DFT results

HSE06 on r2SCAN geometries run on amorphous mixed oxide of indium, gallium and zinc in the atomic proportions 1:1:2, Zn atom (bonded to 4 O; 3.57 Å from the defect) at an O vacancy holding one H (charge -1; as H on metal; the missing O was bonded to 1 In, 1 Ga and 2 Zn; nearest metals In at 2.0 Å, Zn at 2.0 Å, Zn at 2.1 Å, Ga at 2.2 Å and Zn at 3.4 Å) (remark: such values missed their lab check; a learned potential made the glass; metals trap two of the electrons, and in HSE06 such forms are almost never as stable as charge +1) finished: nuclear quadrupole coupling constant C_Q of ⁶⁷Zn = -20.5 MHz
r2SCAN ΔSCF on r2SCAN+rVV10 geometries run on β-Ga₂O₃ (010) surface without adsorbates, surface Ga atom (bonded to 3 O, and to I of the adsorbate; 0.1 Å below the adsorbate-free surface's top heavy atom; one of 2 alike) beside reacted SiH2I2 (split into SiH2 (on O) and 2 × I (on Ga)), coverage 0.73 per nm² (remark: its lab check passed, but had no case like this; the surface is metastable, as it has a lower form; its calibration, in a metal, may not carry over; other products may be lower) finished: Ga 2p3/2 BE (vs. E_vac of the adsorbate-free surface, one-point calibration to experiment) = 1123.54 eV
r2SCAN run on rhombohedral LaAlO3 [R-3c], In migration by the interstitial mechanism, path: the lowest for long-range travel within one plane, charge +1 (remark: rough, as the host's stress is far from linear; depends on the cell's size; a rival form or path lies close; not checked against measurements) finished: lowest principal value of the elastic dipole difference, saddle point minus orientation-averaged ground state (positive = expansive) = -8.4 eV, middle principal value of the elastic dipole difference between the transition state and the orientational average of the ground state, positive for expansion = -0.3 eV, highest principal value of the activation elastic dipole tensor (saddle point minus orientation-averaged ground state, positive for expansion) = 30.8 eV
RPBE on rescaled r2SCAN geometries run on AlSc [Pm3̄m], freestanding (111) thin film (t = 0.49 nm), 5 atomic layers, both faces Al-terminated, 300 K, current along [1-21] (remark: not checked against measurements; partly reconstructed from the ideal cut; functionals differ widely on its moments) finished: Sharvin conductance per unit width with EF shifted by -0.2 eV = 1.80 G₀/nm, Sharvin conductance per unit width with EF shifted by -0.1 eV = 3.18 G₀/nm, Sharvin conductance per unit width with EF shifted by +0.1 eV = 3.78 G₀/nm, Sharvin conductance per unit width with EF shifted by +0.2 eV = 2.22 G₀/nm
LC-ωPBE-D3(BJ)/SMD//B3LYP-D4 with no outer waters run on aqueous conversion of [Cu(H2PO4)3(H2O)2]⁻ (square pyramidal, doublet, ligand bound by 3 phosphoryl O, protonated at phosphoryl O ×6) to [Cu(H2PO4)3(H2O)3]⁻ (octahedral, doublet, ligand bound by 2 phosphoryl O and 1 phosphoryl OH, protonated at coordinated phosphoryl O and phosphoryl O ×5), balanced by liquid water; ligand, in any protonation state: phosphate (remark: not checked against measurements) finished: standard ΔG at 25 °C = 40.6 kJ/mol
r2SCAN run on amorphous In-Ga-Zn oxide (In:Ga:Zn = 1:3:6), H atom (neighbours Ga at 1.74 Å (which has 3 O), Zn at 1.81 Å (3 O); nearest O at 2.72 and 2.82 Å) at an O vacancy holding one H (charge 0; as H on metal; the missing O was bonded to 2 Ga and 2 Zn; nearest metals Zn at 2.0 Å, Zn at 2.1 Å, Ga at 2.1 Å, Ga at 2.3 Å and Zn at 3.1 Å) (remark: not checked against measurements; a learned potential made the glass; this form is never the stable one in HSE06) finished: ¹H isotropic hyperfine coupling constant = 53 MHz, ¹H HFCC (smallest-magnitude principal component) = 48.6 MHz, ¹H hyperfine interaction along the principal axis of second-strongest coupling = 49.5 MHz, principal value of A(¹H) with the largest magnitude = 60.8 MHz
LAK on r2SCAN geometries run on amorphous mixed oxide of indium, gallium and zinc in the atomic proportions 4:1:1, O atom (bonded to 2 In and 1 Ga at 1.83 to 2.12 Å), defect-free, quenched sample 6 (remark: such values missed their lab check; a learned potential made the glass) finished: ¹⁷O C_Q = 5.81 MHz
transition-state theory on r2SCAN+rVV10 run on Cu monomer at a close-packed step on Au(100) (remark: this method missed its lab check on barriers) finished: hopping rate per path for step descent at 25 °C = 1.2e-05 s⁻¹, hopping rate per path for step descent at 100 °C = 0.040 s⁻¹, hopping rate per path for step descent at 250 °C = 420 s⁻¹, hopping rate per path for step descent at 400 °C = 71000 s⁻¹